Formula  System  Theory  Remark  Result
Si₃N₄ on the polar planes of GaN  N atom (bonded to 3 Si at 1.71 to 1.80 Å; 0.0 Å from the defect's centre; 3.2 Å into the amorphous Si3N4 from the interface at the Ga face (0001) of GaN) at an N dangling bond (backed by two Si) (charge -1; 3.2 Å into the amorphous Si3N4 from the interface at the Ga face (0001) of GaN) in a stack  PBEsol ΔSCF on HSE06 geometries  atoms' shifts narrowly missed their lab check; one small model of the interface; the defect has rebonded away from its first site; includes this model's interface dipole  N 1s CLS vs. the mean BE in the defect-free GaN interior -0.70 eV; initial-state N 1s CLS vs. the mean line of the defect-free GaN interior -1.56 eV; core-hole screening term in the nitrogen 1s photoemission shift from the mean line inside the GaN before the defect is introduced 0.86 eV
amorphous HfO2 between TiN(001) electrodes  N atom (bonded to 4 Ti at 2.05 to 2.12 Å and 1 Hf at 2.17 Å; 2.2 Å from the defect's centre; in the electrode's outer plane) at a Ti vacancy (in the electrode's outer plane) in a stack  LAK ΔSCF on r²SCAN geometries  atoms' shifts narrowly missed their lab check; one small model of the interface; the stack has a lower, rebuilt form  N 1s core-level shift relative to the same atom in the defect-free structure -0.74 eV
OH-terminated m-HfO₂(1̄11) (terminal OH: 2.3 nm⁻², bridging OH: 2.3 nm⁻²)  N atom (in C4H12GaN2; bonded to 2 C and Ga, and to Hf of the surface; one of 2 alike) of the adsorbed product of the step O-H* + Ga(NMe2)3 → O-Ga(NMe2)2* + HNMe2, surface coverage 0.76 nm⁻²  HSE06 ΔSCF on r²SCAN+rVV10 geometries  not checked against measurements; the product may have lower forms  core-level N 1s binding-energy shift (relative to N bonded to 2 C and Ga in gaseous Ga(NMe2)3) 0.11 eV
α-cristobalite SiO₂(101) slab with single (Q3) silanols at a coverage of 4.9 nm⁻²  N atom (in C10H26MoN3O; bonded to 2 C and Mo) of the adsorbed product of the step O-Mo(NtBu)2(NMe2)* + H2O → O-Mo(NtBu)(NHtBu)(NMe2)(OH)* (earlier: Mo(NtBu)2(NMe2)2 binds at O-H and loses NMe2 as HNMe2), surface coverage 0.61 nm⁻²  PBEsol ΔSCF on r²SCAN+rVV10 geometries  not checked against measurements; the product may have lower forms  core-level N 1s binding-energy shift relative to N bonded to 2 C and Mo in gaseous Mo(NtBu)2(NMe2)2 1.11 eV
AlN(0001), with three F for every four top Al atoms  N atom (bonded to H and 2 C, and to Al of the surface; donating 2 H bonds to F) of intact adsorbed HNMe2, coverage 1.00 per nm²  r²SCAN ΔSCF on r²SCAN+rVV10 geometries  not checked against measurements; the slab has an unscreened polarization field; a bond of the surface opens  ΔEB(N 1s) vs. gas-phase HNMe2 N bonded to H and 2 C 1.31 eV; initial-state part of the N 1s shift (relative to N bonded to H and 2 C in gaseous HNMe2) 3.02 eV; final-state (screening) part of the N 1s shift (relative to N bonded to H and 2 C in gaseous HNMe2) -1.71 eV
clean (1̄11)-oriented monoclinic ZrO₂ surface  N atom (in C12H29N3Ta; bonded to C and Ta, and to Zr of the surface) of reacted Ta(NtBu)(NEt2)3 (split into C12H29N3Ta (on O and Zr) and C4H10N (on Zr)), surface coverage 0.56 nm⁻²  r²SCAN ΔSCF on r²SCAN+rVV10 geometries  not checked against measurements; other products may be lower  core-level N 1s binding-energy shift (relative to N bonded to C and Ta in gaseous Ta(NtBu)(NEt2)3) 0.59 eV; initial-state part of the N 1s shift (relative to N bonded to C and Ta in gaseous Ta(NtBu)(NEt2)3) 1.65 eV; final-state (screening) part of the N 1s shift (relative to N bonded to C and Ta in gaseous Ta(NtBu)(NEt2)3) -1.06 eV
hexagonal La₂O₃ with a bare (0001) surface  N atom (bonded to 2 C and Hf, and to La of the surface; one of 3 alike) of intact adsorbed HfCp(NMe2)3, surface coverage 0.83 nm⁻²  r²SCAN ΔSCF on r²SCAN+rVV10 geometries  not checked against measurements; a little less sure, as it converged slowly  N 1s binding-energy shift relative to gas-phase HfCp(NMe2)3 (N bonded to 2 C and Hf), averaged over 3 atoms of this kind -0.42 eV; final-state (screening) part of the N 1s shift relative to N bonded to 2 C and Hf in gaseous HfCp(NMe2)3, a mean over 3 such atoms -0.97 eV
half-monolayer (2×1) phase of O in triply coordinated sites on Mo(110)  N atom (in C2H6N; bonded to 2 C, and to 2 Mo of the surface) of reacted ZrCp(NMe2)3 (split into C9H17N2Zr (on Mo and O) and C2H6N (on Mo)), surface coverage 0.89 nm⁻²  RPBE ΔSCF on r²SCAN+rVV10 geometries  not checked against measurements; other products may be lower  core-level N 1s binding-energy shift (relative to N bonded to 2 C and Zr in gaseous ZrCp(NMe2)3, a mean over 3 such atoms, after adding the adsorbate-free surface's work function) 0.49 eV
Si₃N₄ with an overlayer of SiO₂  N atom (bonded to 1 H at 1.01 Å and 2 Si at 1.70 to 1.74 Å; 5.1 Å from the defect's centre; 2.9 Å into the amorphous Si3N4 from the other interface) at an N vacancy (charge -3; 5.8 Å into the amorphous Si3N4 from the interface) in a stack  HSE06 ΔSCF  atoms' shifts narrowly missed their lab check; one small model of the interface; atoms move off their sites; a lower structure may be missing  N 1s core-level shift relative to the same atom in the defect-free structure -0.65 eV
GaN(10-10), with one NH2 on each top Ga and one H on each top N  N atom (in H3N2; bonded to 2 H and N; accepting an H bond from N, donating an H bond to N) of the adsorbed product of the step NH2* + N2H4 → NHNH2* + NH3, coverage 1.01 per nm²  r²SCAN ΔSCF on r²SCAN+rVV10 geometries  not checked against measurements; the product may have lower forms  N 1s core-electron binding energy shift (ΔCEBE) relative to N bound to 2 H and N in an isolated N₂H₄ molecule -2.13 eV; initial-state N 1s CLS vs. N with 2 H and one N as nearest neighbors in N₂H₄ vapor -0.02 eV; N 1s final-state shift vs. N with 2 H and one N as nearest neighbors in N₂H₄ vapor -2.11 eV
W(110) (clean surface)  N atom (in C2H6N; bonded to 2 C, and to 2 W of the surface) of the adsorbed product of the step Ta(NMe2)5 → Ta(NMe2)4* + NMe2*, surface coverage 0.88 nm⁻²  RPBE ΔSCF on r²SCAN+rVV10 geometries  not checked against measurements; the product may have lower forms  core-level N 1s binding-energy shift (relative to N bonded to 2 C and Ta in gaseous Ta(NMe2)5, a mean over 5 such atoms, after adding the adsorbate-free surface's work function) 0.66 eV
amorphous layers of HfO₂ and SiO₂ between TiN(001) contacts with 1.7 × 10¹⁴ cm⁻² of additional oxygen  N atom (bonded to 6 Ti at 2.09 to 2.17 Å; 2.9 Å from the defect's centre; 2.1 Å into the electrode from the electrode's outer plane against the amorphous HfO2) at O on N's site (in the electrode's outer plane against the amorphous HfO2) in a stack  LAK ΔSCF on r²SCAN geometries  atoms' shifts narrowly missed their lab check; one small model of the interface; the stack has a lower, rebuilt form  N 1s core-level shift relative to the same atom in the defect-free structure 0.08 eV